When vacant O site near the junction of Al2O3 with the (001) surface of Ge (0.6 Å into the amorphous Al2O3 from interface 2, the lower (001) face of Ge against Al2O3, at a site bonded to 1 Al + 2 Ge) is calculated with r2SCAN (remark: one site in one model; one charge is only metastable; the same calculation in HSE06 missed its lab check), the (0/-1) charge transition level above the Ge VBM is 1.21 eV.
We ran B3LYP-D4/C-PCM on intermediate 2 of the aqueous Ti(OH)3-OTi(OH)3 + H3PO4 reaction (Ti-O bond breaking, cluster model of TiO2) (1 further explicit water, etchant at 1 mol/L, a path on which the metal first binds the new group; at this point: with the bond whole and a new group other than water on the metal) and found that its length of the Ti–O bond to the leaving group is 2.014 angstrom.
When the breaking of the Sc-O bond in a cluster model of Sc2O3, ScCl2(H2O)-OSc(OH)2(H2O), on reaction with F⁻ in the aqueous phase (3 further explicit waters, etchant at 1 mol/L, an alternative to the lowest path found, a path on which the metal first binds the new group) is calculated with ωB97M-V/SMD//B3LYP-D4 (remark: this method missed its lab check; the metal has fewer neighbors than in many solids, so may react far more easily than its film; the metal may hold too few waters; ωB97M-V's barriers on metals are below measured ones; forms with a further bridge, which can be much lower, were left out), the free energy of activation ΔG_act (25 °C, max. rise from reactants or any prior minimum) is 61.5 kJ/mol.
We ran HSE06 ΔSCF on r2SCAN+rVV10 geometries on a C atom (in C2H6N; bonded to 3 H and N; one of 2 alike) of reacted SiMe3(NMe2) (split into C3H9Si (on O) and C3H9N (with CH3 from the slab, with no bond to the surface)) on α-cristobalite-type SiO2(101) with a surface OCH3 concentration of 4.9 × 10¹⁸ m⁻² (coverage 0.61 per nm²) (remark: not checked against measurements; other products may be lower) and found that its C 1s binding energy shift vs. C bound to 3 H and N in gas-phase DMATMS is -1.01 eV.
We ran HSE06 on Re on the In site (ReIn) in indium phosphide (InP) (in its lowest form at each charge) and found that its (2+/+) double donor level above the valence band is 0.20 eV, its d(ET − EV)/dp, +2/+1 level is -31 meV/GPa and its pressure coefficient of the energy separation from the (+2/+1) level up to the CBM is 120 meV/GPa.
We ran PBEsol (partly with r2SCAN force constants) + T-matrix and Boltzmann transport on Ce on the Ga site (CeGa) in gallium nitride (GaN) (charge +1, no free-carrier scattering, 1e20 defects/cm³) (remark: the same calculation in r2SCAN missed its lab check on dopants that give free carriers; the defect's scattering is probably a little low) and found that its mean inverse phonon lifetime at 1 THz from defect-induced force-constant changes alone is 0.54 ns⁻¹, its mean inverse phonon lifetime at 1.5 THz from defect-induced force-constant changes alone is 3.5 ns⁻¹, its mean inverse phonon lifetime at 2 THz from defect-induced force-constant changes alone is 19 ns⁻¹, its mean inverse phonon lifetime at 3 THz from defect-induced force-constant changes alone is 210 ns⁻¹, its mean inverse phonon lifetime at 4 THz from defect-induced force-constant changes alone is 63 ns⁻¹ and its mean inverse phonon lifetime at 6 THz from defect-induced force-constant changes alone is 33 ns⁻¹.
We ran r2SCAN on a Ga atom (bonded to 4 O; 3.27 Å from the defect) at an O vacancy holding two H (charge +2; as one H on metal and a hydroxyl; the missing O was bonded to 3 Ga; nearest metals Ga at 1.8 Å, Ga at 1.9 Å, Ga at 2.3 Å, Ga at 3.0 Å and Ga at 3.7 Å) in amorphous Ga2O3 (a-Ga2O3) (remark: such values missed their lab check; a learned potential made the glass) and found that its quadrupole interaction constant C_Q of the ⁷¹Ga nucleus is 12.0 MHz and its asymmetry parameter of the nuclear quadrupole interaction is 0.11.
We ran r2SCAN+rVV10//rev-vdW-DF2 on H loss from adsorbed NH3 to give NH2* and H* on Ir(211) after preadsorption of 1.6 C5H5 per nm² (1.82 nm² cell) (remark: the same calculation in rev-vdW-DF2 missed its lab check on clean surfaces' barriers; any barrier to entering the layer is left out) and found that its apparent activation barrier, referenced to the gas-phase reactant is -0.29 eV.
We ran HISS on Sc on Zn's site in ZnTe (F-43m) (net spin 0 μB at charge +1 and 1 μB at charge 0) (remark: such values missed their lab check) and found that its vertical luminescence energy for conduction-band electron capture, initial defect charge +1 is 0.74 eV, its optical ionization energy (vertical) for electron detrapping from charge 0 is 1.17 eV, its vertical PL energy, valence band hole captured by the defect at q = 0 is 1.46 eV and its vertical valence-band-to-defect transition energy, initial charge +1 is 1.89 eV.
We ran transition-state theory on HSE06-D3(BJ)//r2SCAN+rVV10 on the reaction O-H* + (O)2Ta(NMe2)3* → (O)3Ta(NMe2)2* + HNMe2 (later ligand exchange; following O-H* + Ta(NMe2)5 → O-Ta(NMe2)4* + HNMe2 and then O-H* + O-Ta(NMe2)4* → (O)2Ta(NMe2)3* + HNMe2; the grafted Ta is bonded to two O and one OH of the surface) on hydroxylated α-Al2O3(0001), with 15.3 bridging OH per nm² (1.37 nm² cell) (remark: r2SCAN+rVV10 missed its lab check on barriers; the products lie above the transition state) and found that its log₁₀(k/s⁻¹) for barrier crossing at 100 °C is 7.6, its log₁₀(k/s⁻¹) for barrier crossing at 200 °C is 8.6, its log₁₀(k/s⁻¹) for barrier crossing at 300 °C is 9.3 and its log₁₀(k/s⁻¹) for barrier crossing at 400 °C is 9.8.
We ran a collision-limit estimate on CCSD(T)//PBE0-D3(BJ) on the gas-phase reaction ZnMe(Me-amd) → ZnMe + Me-amd (Me-amd: N,N'-dimethylacetamidinato) (remark: not checked against measurements; the program warned about an electronic state) and found that its maximum possible log10 k∞ at 200 °C, k∞ in s⁻¹ is -23.5, its maximum possible log10 k∞ at 300 °C, k∞ in s⁻¹ is -16.1 and its maximum possible log10 k∞ at 400 °C, k∞ in s⁻¹ is -10.9.
When the band of the antisymmetric N-H stretch of hydrogen-bonded NH2 bonded to Al (one mode per cell) at the reacting site before the step N-H* + N-Hf(NH2)3* → (N)2Hf(NH2)2* + NH3 (earlier: HfCl4 binds at N-H and loses Cl as HCl, then NH3 replaces the grafted group's Cl with NH2, releasing HCl (three times)) on AlN(10-10) surface with each top-layer Al capped by one NH2 and each top-layer N by one H (0.9 nm² cell) is calculated with rev-vdW-DF2 (remark: not checked against measurements), the IR intensity per cell with the field normal to the surface is 0.2 km/mol.